Computed values

crystal, space group, system, method, remark, formation energy [eV per atom], experiment
Sr2FeIr4Ge3, P-4m2, -, r2SCAN meta-GGA, -, -0.58, -
Cr7Sn, Pm-3, -, DFT-LDA, -, 0.20, -
VAu5As, P4/mmm, -, GGA-PBEsol, not the ground state, 0.13, -
TiRuCoAl, Pmmm, -, r2SCAN meta-GGA, -, -0.70, -
RaAs2O6, P-31m, -, HSE06 hybrid DFT, -, -1.81, -
Ti2Ni7, Fmmm, -, HSE06 hybrid DFT, doubtful: it includes the strain energy of another functional's geometry, -0.20, -
Ag2LaYS4, I-4m2, -, r2SCAN meta-GGA, -, -1.55, -
VNi4S4, I-42m, -, BLYP, doubtful: it includes the strain energy of another functional's geometry, -0.47, -
LaCo2P, Cmmm, FM ordering, GGA-PBEsol, -, -0.69, -
ordered Na0.5Li0.5VS2, P-3m1, -, r2SCAN meta-GGA, -, -1.29, -
La2Cu2Se5, P42/m, -, r2SCAN meta-GGA, -, -1.28, -
Pb3CdSSe3, Cm, -, rSCAN, doubtful: it includes the strain energy of another functional's geometry, -0.65, -
Li4ZrS4, I-42m, -, r2SCAN meta-GGA, -, -1.54, -
Ca4ZnTe5, R-3m, -, PET-MAD-S 1.6 (machine-learned potential), -, -1.56, -
Li3MoO3H3, R3, -, GGA-PBEsol, -, -1.25, -
Pb2GeSe4, P21/m, -, PET-OMAD-S (machine-learned potential), -, -0.37, -
ZrGa6, Fm-3m, -, HSE06 hybrid DFT, -, -0.26, -
CaVNO2, I4/mcm, -, GAM, -, -1.50, -
Fe5Zn2Si, Cmmm, -, HSE06 hybrid DFT, not the ground state; doubtful: it includes the strain energy of another functional's geometry, 0.04, -
Ba3NbFe2S9, P-3m1, -, r2SCAN meta-GGA, -, -1.36, -
ordered In0.25Ga0.5Al0.25Sb, Ama2, -, SevenNet-l3i5+D3(BJ) (machine-learned potential), -, -0.07, -
SbAl4N2As3, I-4m2, -, GGA-PBEsol, -, -0.38, -
Pb3ZnS2Se2, P3m1, -, r2SCAN meta-GGA, -, -0.55, -
Sc3Ir2Zn, P4/mmm, -, r²SCAN-L, -, -0.88, -
Mn2Au3Al, P4mm, -, GGA-PBEsol, -, -0.07, -
CaYAu2Sn2, P-3m1, -, PET-MAD-S 1.6 (machine-learned potential), -, -0.79, -
Mn2CoPtNi2, P4mm, -, HSE06 hybrid DFT, doubtful: it includes the strain energy of another functional's geometry, -0.24, -
YTaN2O, Ima2, -, MACE-MPA-0 (machine-learned potential), -, -1.98, -
SiSe2 (silicon diselenide), C2/c, -, HSE06 hybrid DFT, -, -0.26, "SiSe2 (phase not stated): formation enthalpy -177.6 kJ/mol (single crystal, 298.15 K, fluorine combustion calorimetry)"
Ca5Au4Mg, P4/mmm, -, rSCAN, doubtful: it includes the strain energy of another functional's geometry, -0.67, -
Cs4RbAuO2Te, P4/mmm, -, SevenNet-0 (machine-learned potential), -, -1.05, -
ordered InSn0.5Ge0.5Te2, P-1, ordered variant in P-1, MACE-MPA-0 (machine-learned potential), -, -0.26, -